| Crystal | System | Theory | Remark | Result |
|---|---|---|---|---|
| 2×1-reconstructed (100) face of silicon with one hydrogen atom chemisorbed on every dimer atom | band of the bend of CH bonded to two C and Hf (mixed with the C-C stretch of CH bonded to two C and Hf; the 4th highest in wavenumber of 6 such; 2 modes per cell) at the reacting site after the step Si-H* + HfCp(NMe2)3 → Si-Hf(C5H5)(NMe2)2* + HNMe2, 1.2 nm² cell | rev-vdW-DF2 | the product may have lower forms | harmonic wavenumber (intensity-weighted mean) 1006 cm-1 |
| α-quartz SiO₂ | C_Si–C_O complex, charge 0, C1 symmetry, local vibrational mode: the 3rd highest of 3, in a phonon gap | PBEsol at r2SCAN's lattice | its lab check passed, but had no case like this | harmonic wavenumber 918 cm-1 |